Calculated properties

| crystal | space group | system | functional | remark | surface energy γ [J/m2] |
|---|---|---|---|---|---|
| USi | Pnma | (010) surface, 3.5 Å film | SevenNet-l3i5 (machine-learned potential) | - | 1.19 |
| NaO | Immm | (010) surface, 4.8 Å film | r2SCAN+rVV10 | - | 0.60 |
| Cs2Rb2OAt2 | I4/mmm | (100) surface, 14.2 Å film | r2SCAN+D4 | - | 0.20 |
| cesium potassium rhodium fluoride (Cs<sub>2</sub>KRhF<sub>6</sub>) | No. 225 | (1 1 0) face, 6.4 Å film | vdW-DF3-opt2 | doubtful: it includes the strain energy of another functional's geometry | 0.45 |
| Ti-Ag-Al compound TiAg<sub>2</sub>Al | No. 123 | (1 1 0) face, 6.3 Å film | DFT (PBEsol) | - | 1.39 |
| Rh-Pd compound Rh<sub>2</sub>Pd<sub>7</sub> | No. 162 | (10-10) face, 16.3 Å film | DFT (r2SCAN) | - | 2.00 |
| Ag-Zn compound Ag<sub>4</sub>Zn | No. 12 | (1 0 0) face, 9.5 Å film | hybrid DFT (HSE06) | doubtful: it includes the strain energy of another functional's geometry | 0.95 |
| Sr-Au-Sn compound SrAuSn<sub>2</sub> | No. 63 | (0 0 1) face, 7.0 Å film | DFT (r2SCAN) | - | 0.64 |